{"formula": "InGa3Sb4", "sg": "P-43m", "case": "Ge incorporated on the In sublattice (Ge_In), 1 out of 4", "xc": "DFT-r2SCAN", "calculated occupied-unoccupied gap [eV]": 0.000}
{"formula": "CsKPdBr4", "sg": "Pmmm", "xc": "B3LYP", "calculated occupied-unoccupied gap [eV]": 3.070}
{"formula": "hexagonal tungsten disilicide", "sg": "P6222", "case": "vanadium incorporated on the W sublattice, 1 out of 9", "xc": "WC", "calculated occupied-unoccupied gap [eV]": 0.000}
{"formula": "In2GaAlO6", "sg": "R3", "case": "neutral vacant Al site (Va_Al), 40 atoms per supercell", "xc": "DFT-PBE", "calculated occupied-unoccupied gap [eV]": 0.000}